Simulation summary

Compound; Symmetry; Case; Functional; Result
Zn3CdSn4As6Sb2; P1; -; GGA-PBEsol; heat of formation -0.1 eV atom⁻¹
TaHfC₂; P4/nmm, #129; (110) slab, film thickness 11.3 Å; MACE-MPA-0 (machine-learned potential); surface formation energy 1.9 J/m2
MoZnF₆; R3̄, #148; (112̄0) slab, film thickness 13.0 Å; r2SCAN+rVV10; IP 6.2 eV
ZrSeTe; P6₃mc, #186; sheet, 3 ML; HSE06+D3(BJ); IP 5.1 eV